Calculations on the reaction H2O* → OH* + H* on Ir(111) precovered with 1.9 (Cp) per nm² (1.61 nm² cell) with harmonic transition-state theory on RPBE//rev-vdW-DF2 (remark: the layer has a lower arrangement that the search missed; counts from the reactant's rearranged layer; the top may be too high, as its layer is in a higher form than the reactant's) yield a base-10 logarithm of the per-site reverse rate constant in s⁻¹ at 300 °C and unit coverages of 8.5 and a log10 γ (reaction probability per gas-phase collision with the surface, no blocking by the layer, 300 °C) of -9.1.
With harmonic transition-state theory on rev-vdW-DF2, we obtain for the reaction Si3H8* → SiH3SiH2* + SiH3* on Si-terminated PtSi(011) (axes b < a < c) precovered with 5.1 F per nm² (supercell area of 1.58 nm²) (remark: this method missed its lab check on clean surfaces' barriers; the barrier may be too high, as the path starts above the reactants' lowest state; the surface itself rearranges; the layer rearranges into a higher form than its reference, and a lower one may exist) a base-10 logarithm of the per-site reverse rate constant in s⁻¹ at 300 °C and unit coverages of -18.6 and a log10 γ (reaction probability per gas-phase collision with the surface, no blocking by the layer, 300 °C) of -30.1.
With harmonic transition-state theory on r2SCAN+rVV10//rev-vdW-DF2, we obtain for the reaction CCO* → CO* + C* on Mo(321) precovered with 18.9 O per nm² (1.11 nm² cell) (remark: the same calculation in rev-vdW-DF2 missed its lab check on clean surfaces' barriers; the surface itself rearranges; the layer rearranges into a higher form than its reference, and a lower one may exist; an adsorbed state may be short-lived; the layer has a lower arrangement that the search missed; counts from the reactant's rearranged layer; may include a further rebuilding of the surface) a base-10 logarithm of the per-site reverse rate constant in s⁻¹ at 300 °C and unit coverages of -19.0.
Calculations on the elementary step HCOOH* → HCO* + OH* over Rh(111) at a (Cp) precoverage of 1.9 per nm² (supercell area of 1.57 nm²) with harmonic transition-state theory on rev-vdW-DF2 (remark: this method missed its lab check on clean surfaces' barriers) yield a base-10 logarithm of the per-site reverse rate constant in s⁻¹ at 300 °C and unit coverages of 8.3.
With harmonic transition-state theory on optB88-vdW//rev-vdW-DF2, we obtain for the reaction Si3H8* → SiH3SiHSiH3* + H* on Si-terminated IrSi(011) (axes b < a < c) precovered with 8.9 Cl per nm² (1.57 nm² cell) (remark: the same calculation in rev-vdW-DF2 missed its lab check on clean surfaces' barriers; the layer rearranges into a higher form than its reference, and a lower one may exist) a base-10 logarithm of the per-site reverse rate constant in s⁻¹ at 300 °C and unit coverages of 3.2.
Calculations on H transfer to the surface (SiH₄* → SiH₃* + H*) on the Si-terminated (112) slab of tetragonal MoSi₂ with a preadsorbed F layer of 9.7 atoms nm⁻² (supercell area of 1.24 nm²) with harmonic transition-state theory on RPBE//rev-vdW-DF2 (remark: the surface itself rearranges; the barrier may be too high, as the path starts above the reactants' lowest state; the layer rearranges into a higher form than its reference, and a lower one may exist; may include a further rebuilding of the surface) yield a base-10 logarithm of the per-site reverse rate constant in s⁻¹ at 300 °C and unit coverages of 3.9.
Calculations on the reaction Ru(chd)(CO)3* + O* → Ru(cyclo[CH2CHCHCHCHCH])(CO)3* + OH* on Ru(10-11) (chd: 1,3-cyclohexadiene) with harmonic transition-state theory on RPBE//rev-vdW-DF2 (remark: an adsorbate's ring lies on the surface, and has nearly left its metal; a lower path, on which other bonds change too, may exist) yield a base-10 logarithm of the per-site reverse rate constant in s⁻¹ at 300 °C and unit coverages of -3.1.
Calculations on bond scission in CH₃CH(CH₂)CH₃* forming CH₃C(CH₂)CH₃* + H* on Al-terminated θ-CuAl₂(001) after preadsorption of 8.2 N atoms nm⁻² (supercell area of 1.46 nm²) with harmonic transition-state theory on RPBE//rev-vdW-DF2 (remark: the surface itself rearranges; the layer rearranges into a higher form than its reference, and a lower one may exist; the layer rearranges into a lower form than its reference; the layer has a lower arrangement that the search missed; the search may have missed a lower arrangement of the layer; may include a further rebuilding of the surface) yield a base-10 logarithm of the per-site reverse rate constant in s⁻¹ at 300 °C and unit coverages of 5.3.
With harmonic transition-state theory on optB88-vdW//rev-vdW-DF2, we obtain for AlH(CH₃)₂* ⟶ AlH(CH₃)* + CH₃* on Al/Ni-terminated NiAl(110) with an Cl areal density of 7.5 atoms per nm² (supercell area of 0.94 nm²) (remark: the same calculation in rev-vdW-DF2 missed its lab check on clean surfaces' barriers) a base-10 logarithm of the per-site reverse rate constant in s⁻¹ at 300 °C and unit coverages of 5.2 and a log10 γ (reaction probability per gas-phase collision with the surface, no blocking by the layer, 300 °C) of 0.0.
With harmonic transition-state theory on r2SCAN+rVV10//rev-vdW-DF2, we obtain for CH₃CH(CH₂)NCCH₃(a) → CH₃C(CH₂)NCCH₃(a) + H(a) on CoSi₂(110)-Co/Si (remark: the same calculation in rev-vdW-DF2 missed its lab check on barriers; the surface itself rearranges) a base-10 logarithm of the per-site reverse rate constant in s⁻¹ at 300 °C and unit coverages of 7.3.
With harmonic transition-state theory on rev-vdW-DF2, we obtain for the reaction Si2H6* → 2 SiH3* on Co/Si-terminated CoSi(100) precovered with 2.6 acac per nm² (1.56 nm² cell, acac: acetylacetonate) (remark: this method missed its lab check on clean surfaces' barriers; the barrier may be too high, as the path starts above the reactants' lowest state) a base-10 logarithm of the per-site reverse rate constant in s⁻¹ at 300 °C and unit coverages of 0.5 and a log10 γ (reaction probability per gas-phase collision with the surface, no blocking by the layer, 300 °C) of -11.2.
With harmonic transition-state theory on RPBE//rev-vdW-DF2, we obtain for the dissociation of adsorbed SiH₃CH₃ into adsorbed CH₃ and SiH₃ on Si-terminated NbSi₂(10-12) with 6.5 preadsorbed Br atoms per nm² (supercell area of 1.53 nm²) (remark: the surface itself rearranges; the layer rearranges into a higher form than its reference, and a lower one may exist) a base-10 logarithm of the per-site reverse rate constant in s⁻¹ at 300 °C and unit coverages of 1.0 and a log10 γ (reaction probability per gas-phase collision with the surface, no blocking by the layer, 300 °C) of -27.2.
Calculations on the reaction W(C6H6)2* + O* → W(cyclo[CCHCHCHCHCH])(C6H6)* + OH* on W(110) with harmonic transition-state theory on RPBE//rev-vdW-DF2 (remark: an adsorbate's ring lies on the surface, and has nearly left its metal) yield a base-10 logarithm of the per-site reverse rate constant in s⁻¹ at 300 °C and unit coverages of -19.0.
With harmonic transition-state theory on optB88-vdW//rev-vdW-DF2, we obtain for Ta(CH₃O)₄(NH₂)(ads) → Ta(CH₃O)₄(ads) + NH₂(ads) on ε-TaN(10-11) (N termination) (remark: the same calculation in rev-vdW-DF2 missed its lab check on barriers) a base-10 logarithm of the per-site reverse rate constant in s⁻¹ at 300 °C and unit coverages of -3.7.
Calculations on the reaction Si3H8* → SiH3SiH2* + SiH3* on Si-terminated C54-TiSi2(111) precovered with 5.9 I per nm² (1.36 nm² cell) with harmonic transition-state theory on rev-vdW-DF2 (remark: this method missed its lab check on clean surfaces' barriers; the layer rearranges into a higher form than its reference, and a lower one may exist; the surface itself rearranges; the layer has a lower arrangement that the search missed) yield a base-10 logarithm of the per-site reverse rate constant in s⁻¹ at 300 °C and unit coverages of -0.4.
With harmonic transition-state theory on RPBE//rev-vdW-DF2, we obtain for the elementary step CO₂* → CO* + O* on Si-terminated WSi₂(112) (tetragonal phase) at an initial O* coverage of 12.9 nm⁻² (supercell area of 1.24 nm²) (remark: the surface itself rearranges; the layer rearranges into a higher form than its reference, and a lower one may exist; may include a further rebuilding of the surface) a base-10 logarithm of the per-site reverse rate constant in s⁻¹ at 300 °C and unit coverages of -2.5 and a log10 γ (reaction probability per gas-phase collision with the surface, no blocking by the layer, 300 °C) of -15.7.
With harmonic transition-state theory on r2SCAN+rVV10//rev-vdW-DF2, we obtain for OH* decomposition into H* + O* on aluminum/rhodium-terminated RhAl(110) with 8.9 O per nm² already adsorbed (supercell area of 1.01 nm²) (remark: the same calculation in rev-vdW-DF2 missed its lab check on clean surfaces' barriers; the surface itself rearranges; the layer rearranges into a higher form than its reference, and a lower one may exist; the barrier may be too high, as the path starts above the reactants' lowest state; may include a further rebuilding of the surface) a base-10 logarithm of the per-site reverse rate constant in s⁻¹ at 300 °C and unit coverages of 2.6.
Calculations on the reaction Ti(NH3)CpCl2* → Ti(NH3)CpCl* + Cl* on N/Ti-terminated TiN(100) with harmonic transition-state theory on r2SCAN+rVV10//rev-vdW-DF2 (remark: the same calculation in rev-vdW-DF2 missed its lab check on barriers; a lower minimum than the products' lies just after the saddle) yield a base-10 logarithm of the per-site reverse rate constant in s⁻¹ at 300 °C and unit coverages of 9.0.
With harmonic transition-state theory on optB88-vdW//rev-vdW-DF2, we obtain for hydrogen loss from adsorbed SiH₂F (SiH₂F* → SiHF* + H*) on the Ni/Si-terminated NiSi(010) slab with bulk axes b < a < c (remark: the same calculation in rev-vdW-DF2 missed its lab check on barriers; the saddle has no imaginary mode on a rigid slab; the barrier may be too low, as DFT didn't follow the whole path) a base-10 logarithm of the per-site reverse rate constant in s⁻¹ at 300 °C and unit coverages of 6.8.